First-principles data

With r2SCAN+rVV10, we obtain for a surface O atom (bonded to 4 Zn; 1.6 Å below the adsorbate-free surface's top heavy atom) beside reacted HCl (split into Cl (on Zn) and H (on O)) on wurtzite ZnO(10-10) face after fluorination to 11.9 F atoms per nm² (coverage 0.75 per nm²) (remark: the surface is metastable, as it has a lower form; other products may be lower) a shortest bond length O-Zn of 1.88 Å and a longest bond length O-Zn of 2.14 Å.